GaInSe3, sheet by PBEsol => workfunction 5.88 eV
AgZn2GaO4 in P2/m, +1.2% uniaxial strain along [001] by PBEsol => longest Ga bond length in the first coordination shell 2.045 angstrom, average strain perpendicular to the loading direction -0.558 %
HgBe4Te5 in I-4 by PBEsol => volume per atom 24.1 A^3/atom
MnCdO2 in P4/mmm by PBE (remark: not the ground state) => magnetic moment 1.24 μ_B/atom
Na2AuP in Cmcm, +0.5% [001] uniaxial strain by PBE => cell parameter a 8.752 angstrom, lattice parameter b 6.769 angstrom, lattice parameter c 5.994 angstrom, crystal density 5.123 g/cm^3, mean NN distance 2.671 angstrom, shortest center-to-vertex distance in the P coordination polyhedron 2.407 angstrom
ordered NbW0.5Mo0.5 in Pmm2, biaxially strained by -1% in the (001) plane by MACE-MPA-0 (machine-learned potential) => E_strain 3.756 meV atom⁻¹, average in-plane normal stress (+ tensile, − compressive) -3.634 GPa
MgZn3P2S in P4/mmm by LAK (remark: doubtful: it includes the strain energy of another functional's geometry) => enthalpy of formation -0.19 eV per atom
KLi6BiO6 in R-3m by PBE+D4 => calculated electronic band gap 1.45 eV
tetragonal bismuth(III) oxyiodide in P4/nmm by r²SCAN+D3(BJ) (remark: doubtful: it includes the strain energy of another functional's geometry) => enthalpy of formation -1.20 eV per atom
cubic Laves phase MgZn2 by PBE (remark: without LO-TO splitting) => highest optical phonon frequency at Γ 267 1/cm
ordered Ge1.5Si1.5N4 in C2, in the Hf3Si3N8 lattice by HSE06@PBE => calculated direct band gap 3.049 eV
InSbSTe2 in R3m by r²SCAN+rVV10+SOC (remark: without LO-TO splitting) => highest optical phonon frequency at Γ 222 1/cm